- indium gold antimonide (In4AuSb5) (R-3m): PBEsol (remark: doubtful) density of states within about 0.2 eV of the Fermi energy 0.527 states/eV per atom
- lanthanum iridium nickel phosphide (La2Ir3NiP4) (P-4m2): SCAN+rVV10 density of states within about 0.2 eV of the Fermi energy 0.558 states/eV per atom
- Zr2CoNi3Ge3 (Amm2): HSE06 density of states within about 0.2 eV of the Fermi energy 0.420 states/eV per atom
- InGa3PNBi2 (Pmm2): revTPSS density of states within about 0.2 eV of the Fermi energy 0.214 states/eV per atom
- ordered W0.625Mo0.375 (P4/mmm): LAK (remark: doubtful) density of states within about 0.2 eV of the Fermi energy 0.379 states/eV per atom
- intermetallic CdAg3 (P63/mmc), -0.75% (0001) biaxial strain: r2SCAN density of states within about 0.2 eV of the Fermi energy 0.235 states/eV per atom, strain energy 0.603 meV per atom, half-trace of the in-plane stress tensor (compression negative) -0.750 GPa
- Co3Zn2Sn (P-3m1): PBEsol density of states within about 0.2 eV of the Fermi energy 0.466 states/eV per atom
- TaSnSe4 (P-3m1): r2SCAN+D3(BJ) density of states within about 0.2 eV of the Fermi energy 0.355 states/eV per atom
- lead ruthenium tantalum oxide (Pb2RuTaO6) (P4/mmm): PBEsol density of states within about 0.2 eV of the Fermi energy 0.313 states/eV per atom, spin polarisation of the electronic states near the Fermi level -36.52 %, max. atomic spin moment m_s 0.702 μ_B
- Cr3C2 (chrome carbide) (Cmcm), +1.2% uniaxial strain parallel to [010]: HLE17 density of states within about 0.2 eV of the Fermi energy 0.852 states/eV per atom
- intermetallic Nb2Mo2AgCu3 (P4mm), +1.6% (001) biaxial strain, out-of-plane dimension fixed: TM density of states within about 0.2 eV of the Fermi energy 0.790 states/eV per atom
- intermetallic Nb2Ga (I4/mmm): HSE06 density of states within about 0.2 eV of the Fermi energy 0.707 states/eV per atom, mean Fermi speed 3.308 10⁵ m/s
- PtF2 (platinum difluoride) (P42/mnm), keeping the NiF2 lattice: LAK (remark: doubtful: a missing or small moment may come from starting with too little spin, or none) density of states within about 0.2 eV of the Fermi energy 0.594 states/eV per atom
- chromium niobium tungsten nitride (Cr2NbWN4) (P3m1), -0.8% (0001) biaxial strain: r2SCAN+rVV10 density of states within about 0.2 eV of the Fermi energy 0.377 states/eV per atom
- intermetallic MnPtFe4 (Cmmm): r2SCAN density of states within about 0.2 eV of the Fermi energy 0.511 states/eV per atom, spin polarisation of the electronic states near the Fermi level -45.09 %, max. atomic spin moment m_s 3.714 μ_B
- intermetallic Co4Pt5Cd (P4/mmm): HSE06 density of states within about 0.2 eV of the Fermi energy 0.358 states/eV per atom, spin polarisation of the electronic states near the Fermi level -36.51 %, max. atomic spin moment m_s 2.398 μ_B
- ordered In2Se0.5S0.5 (Amm2), +1.5% (001) biaxial strain, out-of-plane dimension fixed: r2SCAN density of states within about 0.2 eV of the Fermi energy 0.210 states/eV per atom, strain energy 2.856 meV per atom, half-trace of the in-plane stress tensor (compression negative) 1.121 GPa
- niobium molybdenum nitride (NbMoN2) (P-3m1): r2SCAN density of states within about 0.2 eV of the Fermi energy 0.398 states/eV per atom, mean Fermi speed 6.058 10⁵ m/s
- RuIr (P-3m1), -1% biaxial strain in the (0001) plane: r2SCAN (remark: doubtful: the average over energy may be far from the value at the Fermi level itself, and can even change the other way) density of states within about 0.2 eV of the Fermi energy 0.843 states/eV per atom
- hafnium zirconium titanium nitride (Hf2ZrTiN4) (C2/m), -1% uniaxial strain parallel to [100]: PBEsol density of states within about 0.2 eV of the Fermi energy 0.358 states/eV per atom, strain energy 1.374 meV per atom, uniaxial stress σ (positive in tension) -3.575 GPa
- SrMoPO2 (P4/mmm), at 16 GPa: r2SCAN density of states within about 0.2 eV of the Fermi energy 0.277 states/eV per atom
- cadmium copper oxide (CdCuO2) (I-42d): LDA+U density of states within about 0.2 eV of the Fermi energy 0.394 states/eV per atom, spin polarisation of the electronic states near the Fermi level -96.01 %, max. atomic spin moment m_s 0.519 μ_B
- Ce2O2Cl5 (Cmmm), -2.25% (010) biaxial strain, out-of-plane dimension fixed: PBEsol density of states within about 0.2 eV of the Fermi energy 0.578 states/eV per atom, strain energy 12.33 meV per atom, half-trace of the in-plane stress tensor (compression negative) -3.735 GPa
- β-zirconium (Im-3m): HSE06 density of states within about 0.2 eV of the Fermi energy 1.533 states/eV per atom, mean Fermi speed 4.660 10⁵ m/s
- ZrTiSe4 (P2/m), -3% uniaxial strain along [010], other dimensions held: vdW-DF3-opt2 density of states within about 0.2 eV of the Fermi energy 0.238 states/eV per atom, strain energy 7.749 meV per atom, uniaxial stress σ (positive in tension) -3.496 GPa
- titanium molybdenum antimonide (Ti6MoSb2) (P-62m): AM05 density of states within about 0.2 eV of the Fermi energy 0.955 states/eV per atom
- intermetallic Ca2NiGa3Al4 (P-4m2): WC density of states within about 0.2 eV of the Fermi energy 0.374 states/eV per atom
- Co2RuAl4 (R3m): r2SCAN (remark: doubtful: the average over energy may be far from the value at the Fermi level itself, and can even change the other way) density of states within about 0.2 eV of the Fermi energy 0.491 states/eV per atom
- intermetallic RhCo4Ga5 (P4/mmm), +0.5% uniaxial strain parallel to [001]: r2SCAN density of states within about 0.2 eV of the Fermi energy 0.411 states/eV per atom, spin polarisation of the electronic states near the Fermi level 32.82 %, max. atomic spin moment m_s 0.637 μ_B
- ZrMoSi (P-62m): r2SCAN+rVV10 density of states within about 0.2 eV of the Fermi energy 1.031 states/eV per atom, relative energy E_rel (reference: Pnma structure) 94.29 meV per atom
- intermetallic YScAu2Cd2 (P4/mmm), -1.5% (110) biaxial strain: LDA density of states within about 0.2 eV of the Fermi energy 0.482 states/eV per atom
- GeMnSe4 (C2/m): rVV10 density of states within about 0.2 eV of the Fermi energy 0.419 states/eV per atom, spin polarisation of the electronic states near the Fermi level -9.22 %, polycrystalline shear modulus in the Voigt-Reuss-Hill approximation 17.62 GPa, polycrystalline Young's modulus (Hill) 46.48 GPa, max. atomic spin moment m_s 2.758 μ_B, Voigt-Reuss-Hill Poisson ratio ν_VRH 0.319